Simulation summary

At the HISS+SOC level, In3MgSr8Ba4 (space group I4mm) (remark: doubtful: it includes the strain energy of another functional's geometry) shows a mixing enthalpy with respect to P4mm BaSr2Mg and P4mm BaSr2In of -5.573 meV/atom.
According to HSE06, Ge3Bi10Se2Te21 (space group Cm) (middle pair) (remark: doubtful: it includes the strain energy of another functional's geometry) has a binding energy Eb of the defect pair (negative for attraction) of -0.378 eV.
According to r²SCAN, Re substituting for Sn in L12 Ni3Sn (space group Pm-3m) (1 in 8) has a substitutional energy of 0.82 eV.
At the HSEsol level, DyBa2SbS6 (space group Fm-3m) shows a net spin moment of 0.50 μB/atom.
At the r²SCAN level, a (11-20) slab of NbTa2VC4 (space group R-3m) (7.7 Å film) shows an average nearest-neighbor distance ⟨dNN⟩ of 2.093 Å, a height difference between the highest and lowest nuclei in the film of 6.333 Å and a shortest interatomic distance of 1.934 Å.
According to LDA, a (10-11) slab of GaZn8Au6 (space group R-3) (11.9 Å film) has a calculated bandgap of 0.00 eV.
According to SevenNet-l3i5+D3(BJ) (machine-learned potential), Ba_La (7-fold site) in lanthanum monosilicate (La2SiO5) (space group P21/c) (1 in 8) has a substitutional energy of 3.74 eV.
According to HSE06+D3, a 2D sheet of ZnSn2O3 (space group Pmmn) (2 layers) has an average nearest-neighbor distance ⟨dNN⟩ of 2.052 Å, a vertical distance between the top and bottom atoms of 7.480 Å and an average spacing between neighboring layers of 5.032 Å.
At the HSE06 level, the (100) surface of Ba3Al2Sn2 (space group Immm) (11.4 Å film) shows a calculated bandgap of 0.00 eV.
According to r²SCAN, Sb_Hf (site 2 of 2) in SnTaHf2S8 (space group P3m1) (1 in 8) has an average DOS within approximately ±0.4 eV of the Fermi level of 0.202 states/eV per atom.
According to v2-sregTM, In2AuPd2 (space group P4/mbm) has an average DOS within approximately ±0.2 eV of the Fermi level of 0.327 states/eV per atom.
At the HSE06+D3(BJ) level, a neutral S vacancy (next to 2 Hf and 1 V) in HfVS2Se2 (space group Cm) (36-atom cell) shows a net spin magnetic moment per cell of 8.1 μ_B and a maximum local spin moment of 1.700 μ_B.
According to AM05, neutral Ge_C (site 1 of 2) in 4H-germanium carbide (space group P63mc) (32-atom cell, C-rich) (remark: doubtful: it includes the strain energy of another functional's geometry) has an E_form of 2.36 eV.
According to PET-MAD-S 1.6 (machine-learned potential), Ca_Au in AuNb3 (space group Pm-3n) (1 in 8) has a substitutional energy of 3.28 eV.
According to PBEsol, neutral V_Cl (next to 1 Mg and 2 Mn) in a sheet of MnMg2Cl6 (27-atom cell) has a VBM depth below vacuum of 4.65 eV.
According to r²SCAN+D3(BJ)-ATM, a 2D sheet of In2Sb4Se4Te5 (space group Cm) (2 layers) has a CBM depth below vacuum of 4.83 eV.